{"formula": "single Pt adatom on 1.5% biaxially tensile-strained Ru(0001)", "xc": "transition-state theory on r²SCAN+rVV10", "remark": "not checked against measurements", "rate constant k_hop(25 °C) per path, easiest direction [s⁻¹]": 1e+06, "rate constant k_hop(100 °C) per path, easiest direction [s⁻¹]": 1.9e+07, "rate constant k_hop(250 °C) per path, easiest direction [s⁻¹]": 5.3e+08, "rate constant k_hop(400 °C) per path, easiest direction [s⁻¹]": 3.4e+09}
{"formula": "Mn/Ir(111) (single adatom, 1.5% biaxial compression)", "xc": "transition-state theory on r²SCAN+rVV10", "remark": "not checked against measurements", "rate constant k_hop(25 °C) per path, easiest direction [s⁻¹]": 4e+09, "rate constant k_hop(100 °C) per path, easiest direction [s⁻¹]": 1.4e+10, "rate constant k_hop(250 °C) per path, easiest direction [s⁻¹]": 6.2e+10}
{"formula": "a single Cu adatom on Al(111) with Zn in a quarter of its top layer", "xc": "transition-state theory on r²SCAN+rVV10", "remark": "not checked against measurements; the added element's arrangement is assumed; only a scale, as the barrier is under 3 kT", "rate constant k_hop(400 °C) per path, easiest direction [s⁻¹]": 1.6e+11}
{"formula": "lone Co adatom on the Ag-alloyed Cu(111) surface, with Ag in 25% of top-layer sites", "xc": "transition-state theory on RPBE with r²SCAN+rVV10's prefactor", "remark": "not checked against measurements; the added element's arrangement is assumed", "rate constant k_hop(25 °C) per path, easiest direction [s⁻¹]": 200000, "rate constant k_hop(100 °C) per path, easiest direction [s⁻¹]": 6e+06, "rate constant k_hop(250 °C) per path, easiest direction [s⁻¹]": 2.9e+08, "rate constant k_hop(400 °C) per path, easiest direction [s⁻¹]": 2.4e+09}
{"formula": "a single W adatom on Ta(110) with Pt in a quarter of its top layer", "xc": "transition-state theory on r²SCAN+rVV10", "remark": "not checked against measurements; the added element's arrangement is assumed", "rate constant k_hop(25 °C) per path, easiest direction [s⁻¹]": 5.7e-18, "rate constant k_hop(100 °C) per path, easiest direction [s⁻¹]": 5.7e-12, "rate constant k_hop(250 °C) per path, easiest direction [s⁻¹]": 4e-05, "rate constant k_hop(400 °C) per path, easiest direction [s⁻¹]": 0.25}
{"formula": "Ag_1 on Mo(100)", "xc": "transition-state theory on r²SCAN+rVV10 with PBEsol's prefactor", "remark": "this method missed its lab check on barriers; the slab's magnetism may be an artefact", "rate constant k_hop(25 °C) per path, easiest direction [s⁻¹]": 42000, "rate constant k_hop(100 °C) per path, easiest direction [s⁻¹]": 1.4e+06, "rate constant k_hop(250 °C) per path, easiest direction [s⁻¹]": 7.8e+07, "rate constant k_hop(400 °C) per path, easiest direction [s⁻¹]": 7.2e+08}
{"formula": "Mo/Pt(111) (single adatom, 3% biaxial compression)", "xc": "transition-state theory on RPBE with r²SCAN+rVV10's prefactor", "remark": "not checked against measurements; functionals disagree on its spin", "rate constant k_hop(25 °C) per path, easiest direction [s⁻¹]": 1.4e+10, "rate constant k_hop(100 °C) per path, easiest direction [s⁻¹]": 4e+10}
{"formula": "Ni_1 on Rh(100)", "xc": "transition-state theory on PBEsol with r²SCAN+rVV10's prefactor", "remark": "the same calculation in r2SCAN+rVV10 missed its lab check on barriers", "rate constant k_hop(25 °C) per path, easiest direction [s⁻¹]": 0.031, "rate constant k_hop(100 °C) per path, easiest direction [s⁻¹]": 21, "rate constant k_hop(250 °C) per path, easiest direction [s⁻¹]": 36000, "rate constant k_hop(400 °C) per path, easiest direction [s⁻¹]": 2.2e+06}
{"formula": "Sb_1 on Au(100)", "xc": "transition-state theory on PBEsol with r²SCAN+rVV10's prefactor", "remark": "the same calculation in r2SCAN+rVV10 missed its lab check on barriers", "rate constant k_hop(25 °C) per path, easiest direction [s⁻¹]": 0.00010, "rate constant k_hop(100 °C) per path, easiest direction [s⁻¹]": 0.19, "rate constant k_hop(250 °C) per path, easiest direction [s⁻¹]": 1100, "rate constant k_hop(400 °C) per path, easiest direction [s⁻¹]": 130000}
{"formula": "isolated Mg atom on F–Si(111) with one F bonded to every outermost Si atom", "xc": "transition-state theory on HSE06//r²SCAN+rVV10 with r²SCAN+rVV10's prefactor", "remark": "the same calculation in r2SCAN+rVV10 missed its lab check on barriers; the program warned about an electronic state; an idealized termination", "rate constant k_hop(25 °C) per path, easiest direction [s⁻¹]": 7.7e+09, "rate constant k_hop(100 °C) per path, easiest direction [s⁻¹]": 2.8e+10, "rate constant k_hop(250 °C) per path, easiest direction [s⁻¹]": 1.2e+11}
{"formula": "isolated Pd atom on TiN(111) precovered with 1 ML of NH at the next-layer N positions", "xc": "transition-state theory on rev-vdW-DF2 with r²SCAN+rVV10's prefactor", "remark": "the same calculation in r2SCAN+rVV10 missed its lab check on barriers; an idealized termination; only a scale, as the barrier is under 3 kT", "rate constant k_hop(25 °C) per path, easiest direction [s⁻¹]": 4.5e+10, "rate constant k_hop(100 °C) per path, easiest direction [s⁻¹]": 8e+10, "rate constant k_hop(250 °C) per path, easiest direction [s⁻¹]": 1.5e+11, "rate constant k_hop(400 °C) per path, easiest direction [s⁻¹]": 2.2e+11}